Calculated properties

Q: What does SevenNet-l3i5 (machine-learned potential) give for Y6SbO12 [R-3]?
A: The ΔH_f is -3.1 eV atom⁻¹.

Q: What does TPSS give for BaLaNi2Bi2 [P-3m1] (remark: doubtful: it includes the strain energy of another functional's geometry)?
A: The ΔH_f is -0.5 eV atom⁻¹.

Q: What does r2SCAN+rVV10 give for WMoIrPt [Pmmm]?
A: The ΔH_f is -0.3 eV atom⁻¹.

Task: estimate the PBEsol result for RbKP2F8 [C2].
Answer: ΔH_f -2.5 eV atom⁻¹

Q: What does r2SCAN give for B2NP [I-42d]?
A: The ΔH_f is -0.5 eV atom⁻¹.

Q: What does r2SCAN give for Ba2CaTe3 [P-3m1]?
A: The ΔH_f is -2.0 eV atom⁻¹.

Task: estimate the r2SCAN+D3(BJ)-ATM result for CsPdBr3 [C2/m].
Answer: ΔH_f -1.2 eV atom⁻¹

Q: What does PBEsol give for NiLi3 [P4/mmm]?
A: The ΔH_f is 0.1 eV atom⁻¹.

Q: What does optB88-vdW give for Ge3C5 [P1]?
A: The ΔH_f is 0.8 eV atom⁻¹.

Task: estimate the PBEsol result for KRbLaYS4 [P2/m].
Answer: ΔH_f -1.9 eV atom⁻¹

Q: What does r2SCAN+rVV10 give for In3Al3P5N [P3m1] (remark: doubtful: it includes the strain energy of another functional's geometry)?
A: The ΔH_f is -0.5 eV atom⁻¹.

Q: What does HSE06 give for rocksalt BeTe (remark: doubtful: it includes the strain energy of another functional's geometry)?
A: The ΔH_f is 0.1 eV atom⁻¹.

Q: What does MACE-MPA-0 (machine-learned potential) give for NaLi2O3 [R32]?
A: The ΔH_f is -1.3 eV atom⁻¹.

Q: What does rev-vdW-DF2 give for Cs4Ag2TaNbSe8 [F222]?
A: The ΔH_f is -1.0 eV atom⁻¹.

Q: What does OFR2 give for IrRhCdIn [F-43m]?
A: The ΔH_f is -0.1 eV atom⁻¹.

Q: What does RPA@r2SCAN give for LaPdCuZn [R3m]?
A: The ΔH_f is -0.5 eV atom⁻¹.

Q: What does rev-vdW-DF2 give for CaZnO2 [Cmcm] (remark: doubtful: it includes the strain energy of another functional's geometry)?
A: The ΔH_f is -2.3 eV atom⁻¹.

Q: What does r2SCAN+rVV10+SOC give for CdHg2ZnS4 [I-42m]?
A: The ΔH_f is -0.6 eV atom⁻¹.

Task: estimate the MACE-MPA-0 (machine-learned potential) result for Pt4Pd6LiNi [I4/mmm].
Answer: ΔH_f -0.1 eV atom⁻¹

Q: What does r2SCAN give for AlGa3S2Te4 [P1]?
A: The ΔH_f is -0.6 eV atom⁻¹.

Task: estimate the HSE06 result for TiSe2 [Fd-3m] (remark: doubtful: it includes the strain energy of another functional's geometry).
Answer: ΔH_f -1.3 eV atom⁻¹

Task: estimate the LDA result for CaPtFeSi2 [I-4m2].
Answer: ΔH_f -0.8 eV atom⁻¹

Task: estimate the HSE06 result for SrGaSi [Pmmm].
Answer: ΔH_f -0.5 eV atom⁻¹

Q: What does WC give for Na2ZnGeS3Te [Cm] (remark: doubtful: it includes the strain energy of another functional's geometry)?
A: The ΔH_f is -0.7 eV atom⁻¹.